DFT results

| compound | space group | theory | magnetic moment per atom [μB per atom] |
|---|---|---|---|
| LiLaBiSb | P4/nmm, #129 | r2SCAN+rVV10 | 0.00 |
| RbSb2F11 | P-1 | r2SCAN meta-GGA | 0.00 |
| InAlTe2 | I4/mcm | HSE06+D3 | 0.00 |
| La2Ni2I | P-1 | r2SCAN meta-GGA | 0.00 |
| KPtC3Sb | P-3m1 | r2SCAN meta-GGA | 0.00 |
| CsCd2Sb2 | I4/mmm | r2SCAN meta-GGA | 0.00 |
| Li2HgSn | Fm-3m | r2SCAN meta-GGA | 0.00 |
| K3RhSn | P4/nmm, #129 | DFT (PBEsol) | 0.00 |
| ZrNiAl | P-62m | DFT (PBEsol) | 0.00 |
| CaZrO3 | R3c | DFT (PBEsol) | 0.00 |
| ScBH | R-3m, #166 | r2SCAN meta-GGA | 0.00 |
| YZnAl | P-62m | DFT (PBEsol) | 0.00 |
| Sc3BeAl3Ge2 | P-62m, #189 | r2SCAN meta-GGA | 0.00 |
| RbBi2F7 | Pmmn, #59 | DFT (PBEsol) | 0.00 |
| NaScS2 | R3m, #160 | r2SCAN+rVV10 | 0.00 |
| KSi4(SeH)3Se7 | R3 | r2SCAN+rVV10 | 0.00 |
| BaN2 | C2/m, #12 | r2SCAN+D3 | 0.00 |
| K2NaNb2O2(PO4)3 | Cc, #9 | r2SCAN meta-GGA | 0.00 |
| ordered Ga0.5Al0.5Te | R3m, #160 | r2SCAN+D4 | 0.00 |
| CoRh2IrS6 | R-3, #148 | r2SCAN meta-GGA | 0.00 |
| NaAgCl2 | P4/mmm, #123 | r2SCAN meta-GGA | 0.00 |
| 3R-ZrCl2 | - | HSE06+D3 | 0.00 |
| KLi4Sb4 | Immm, #71 | DFT (PBEsol) | 0.00 |
| Na3Ra | P63/mmc | r2SCAN meta-GGA | 0.00 |